At the HSE06 hybrid DFT level, a (101) slab of Al₄AuPd in P4/mmm (10.3 Å thick layer) shows a theoretical energy gap of 0.0 eV.
At the DFT-LDA level, a nanosheet of Mn₂S₆Ta in C2/m (1 ML) shows a theoretical energy gap of 0.0 eV.